DFT results

| formula | symmetry | system | theory | theoretical band gap [eV] |
|---|---|---|---|---|
| (110) ordered YGa0.2Al0.8 surface | P4/mmm, No. 123 | 10.1 Å thick film | PBEsol | 0.00 |